Calculated properties

LuVO3 in Pnma, (100) surface, 5.5 Å film / PBEsol / total magnetic moment per atom 0.40 μB per atom
In2Ga3BAs6 in Pm / LDA / enthalpy of formation -0.11 eV/atom
Ag1 In1 Ti1 (11-20) surface in P6_3/mmc, 4.6-Å-thick slab / r2SCAN / surface energy σ 1.02 J m⁻²
Co2 Fe3 Ni3 in P4mm / HSE03 / electronic density of states near the Fermi level (within about 0.4 eV) 0.335 states/eV per atom / spin polarization near the Fermi level -34.91 % / maximum local spin moment 3.255 Bohr magnetons
Fe2 La2 N1 P2 (110) surface in C2/m, 3.5-Å-thick slab / AM05 (remark: doubtful: it includes the strain energy of another functional's geometry) / surface energy σ 1.49 J m⁻²
BaInSnH in P3m1, Ge substituting for In, 1 in 9 / optB88-vdW (remark: doubtful: it includes the strain energy of another functional's geometry) / ΔE_sub 0.43 eV
Ta3In in P4/mmm / SG4 / average volume per atom 18.4 Å^3/atom
SrBi2O4 in C2/m, Na substituting for Sr, 1 in 4 / r2SCAN+D3(BJ)-ATM / calculated largest eigenvalue gap in the neighborhood of the Fermi level 2.694 eV / calculated energy separation between the highest filled and lowest empty states 0.336 eV
La1 Ni1 P2 Sc1 in P6_3mc / r2SCAN / lattice parameter a 4.024 Å / unit cell dimension c 13.57 Å / density ρ 5.315 g cm⁻³ / average nearest-neighbour interatomic distance 2.567 Å / min. internuclear distance 2.376 Å
Ir1 Sn1 in P-3m1, Mo_Sn, 1 out of 18 / optB88-vdW (remark: doubtful: it includes the strain energy of another functional's geometry) / ΔE_sub 1.22 eV
Cd1 S2 Zn1, (110) surface slab, ~10 Å slab cut parallel to {21-30} of the hexagonal parent structure, with Te occupying the outermost S sites / AM05 / electron affinity χ 3.77 eV
As1 Ti1 V1 (100) surface in P4/nmm, 8.9-Å-thick slab / vdW-DF2 / electronic density of states near the Fermi level (within about 0.2 eV) 0.862 states/eV per atom